Calculated properties

With r2SCAN with HSE06 band edges, we obtain for an iron atom occupying a zinc lattice site in Zn2Ge2AsP3 in C2, No. 5 a ZPL energy for hole capture by the -1 charge state of 0.94 eV, a Franck–Condon shift for hole capture at charge -1 of 0.14 eV, a mean energy of the phonons coupled to hole capture by a centre of charge -1 of 32 meV, a lower-bound Huang-Rhys factor for capture of a hole by the defect with charge -1 of 4.4, a classical hole capture barrier (q = -1) of 1.17 eV and a PL peak position for radiative hole capture by the -1 charge state of 0.80 eV.
Calculations on Se on S's site in Zn3Se2S in Cc (in the growth that favours it most) with r2SCAN with HSE06 band edges yield an E_form (EF at midgap) of -0.03 eV.
Calculations on the (0001) surface plane of In3Rh2Ti3 in P-62m, No. 189 (outermost layer half a plane of Ti, subsurface Rh2In3) with r2SCAN yield a direction-averaged surface stress (tensile positive) of 0.6 N/m.
Calculations on Nb2ZrC3 in Immm, No. 71 with r2SCAN yield a formation energy per atom of -0.8 eV atom⁻¹.